Simulation summary

formula; symmetry; functional; result
Tl4CdI6; P4/mnc; r2SCAN+rVV10; band centre from the valence band top (filled shells, I 5p) -1.50 eV
Ca4LaIn5; P4/mmm; DFT-r2SCAN; "nearest neighbours (Ca–In) 3.31 Å; nearest neighbours (La–In) 3.43 Å"
Y3Ru3Ge2Si; P-62m, No. 189; DFT-r2SCAN; "field gradient Vzz (Ge) 2.85 ×10²¹ V/m²; field gradient's asymmetry (Ge) 0.00; quadrupole coupling size (Ge) 13.5 MHz; highest NQR line (Ge) 2.25 MHz; field gradient Vzz (Si) -0.36 ×10²¹ V/m²; field gradient's asymmetry (Si) 0.00"
Sr2RuO4; I4_1/acd, No. 142; DFT-r2SCAN; "elastic constant (C11) 222 GPa; elastic constant (C12) 107 GPa; elastic constant (C13) 109 GPa; elastic constant (C33) 212 GPa; elastic constant (C44) 56.2 GPa; elastic constant (C66) 115 GPa"
TlBSe2S; Cc, No. 9; r2SCAN+rVV10; "energy above hull 0.0 meV/atom; cohesive energy 3.80 eV/atom; density 5.88 g/cm³; formation energy with spin-orbit coupling -0.345 eV/atom"
C7H7N3O2; Pc; r2SCAN+rVV10; "hole mass (at 15° from c) 6.1 m_e; hole mass (at 15° from the normal to the bc plane) 11 m_e"
Cu5AlSi2; Pbam, No. 55; DFT-r2SCAN; "interband ε2 (0.5 eV) 70; interband ε2 (0.75 eV) 61; interband ε2 (1 eV) 49; interband ε2 (1.25 eV) 36; interband ε2 (1.5 eV) 26; interband ε2 (2 eV) 14"
Ti5NbSn2; I4/mmm, No. 139; DFT-r2SCAN; net magnetic moment 0.3 μB per atom
MoMn4SiC; Cmc2_1, No. 36; DFT-r2SCAN; formation energy -0.2 eV per atom
AgIr4S8; C2/m, No. 12; DFT-r2SCAN; "unscreened plasma energy of free electrons 1.84 eV; least unscreened plasma energy over polarisations 0.92 eV; lowest plasmon 21.86 eV; sunlight absorbed by an opaque piece 65 %; daylight through a 10 nm film 43 %; width of hyperbolic range 0.22 eV"
La2Ir2Zn3; C2/m, No. 12; DFT-r2SCAN; "mean Bader charge (La) 1.41 e; mean Bader charge (Ir) -1.41 e; mean Bader charge (Zn) 0.00 e"
PbFe3(CO3)4; C2, No. 5; r2SCAN+U; volume 11 Å³ per atom
Ba2PtSn3; Pmm2, No. 25; DFT-r2SCAN; "unscreened plasma energy of free electrons 2.63 eV; least unscreened plasma energy over polarisations 2.03 eV; lowest plasmon 10.84 eV; sunlight absorbed by an opaque piece 54 %; daylight through a 10 nm film 35 %; width of hyperbolic range 0.00 eV"
RbW3Cl9; P-3, No. 147; r2SCAN+U; "shear modulus 7.5 GPa; Young's modulus 17.4 GPa; Poisson ratio 0.16; density 4.67 g/cm³; hydrostatic bulk modulus 8.5 GPa; universal anisotropy index 0.63"
Sc2AuSn; P21/m; DFT-r2SCAN; "shear modulus 39.2 GPa; Young's modulus 102 GPa; Poisson ratio 0.30; density 7.64 g/cm³; hydrostatic bulk modulus 83.7 GPa; universal anisotropy index 1.8"
Sr2LaAgSe4; P2/m, No. 10; r2SCAN+rVV10; "electrons per atom (filled shells, Ag 4d) 9.9; band centre from the valence band top (filled shells, Ag 4d) -2.74 eV; electrons per atom (filled shells, La 5d) 1.8; electrons per atom (filled shells, La 4f) 0.2; band centre from the valence band top (filled shells, La 4f) -1.50 eV; electrons per atom (filled shells, Se 4p) 5.1"